Q: What does PET-OMat-S (machine-learned potential) give for tetragonal PtSe (#131)?
A: The bulk modulus K is 104 GPa.

Task: estimate the MACE-MPA-0 (machine-learned potential) result for orthorhombic SnWO5 (#31).
Answer: bulk modulus K 156 GPa

Q: What does DFT (PBEsol) give for rhombohedral ZnGeN2 (#160)?
A: The bulk modulus K is 163 GPa.

Task: estimate the PET-OMat-S+D3(BJ) (machine-learned potential) result for rhombohedral Sc2InAl2N5 (#166).
Answer: bulk modulus K 210 GPa

Task: estimate the PBE+D3(BJ) result for BaCl2 (P-3m1).
Answer: bulk modulus K 15 GPa
In experiments on BaCl2 (Pnma), the bulk modulus is 47.2 GPa.

Task: estimate the DFT (PBEsol) result for Al4As3Bi (P3m1).
Answer: bulk modulus K 62 GPa

Task: estimate the MACE-MPA-0 (machine-learned potential) result for AuCr2MnO4 (C2/m).
Answer: bulk modulus K 125 GPa

Task: estimate the PET-OMat-S (machine-learned potential) result for PdNiSi2 (P21/m).
Answer: bulk modulus K 150 GPa